hafnium(IV) oxide (Pca2₁), titanium-hydrogen pair (Ti_Hf–Hᵢ), charge 0, spin 1/2, about C1 symmetry, nucleus: Hf with 7 O at 2.04 to 2.23 Å, 3.32 Å from the atom with the most spin
functional: r²SCAN on HSE06 geometries
remark: the electron may be partly the host's own
net spin on the atom (in its Voronoi cell): 0.004 electrons

4H-carborundum, carbon-gallium pair (C_Si–Ga_Si), 4H polytype, charge 0, spin 1/2, on the hexagonal site of Si and the quasi-cubic site of Si, about Cs symmetry, nucleus: C with 1 C at 1.68 Å and 3 Si at 1.93 Å, 2.59 Å from the atom with the most spin
functional: r²SCAN on HSE06 geometries
net spin on the atom (in its Voronoi cell): 0.047 electrons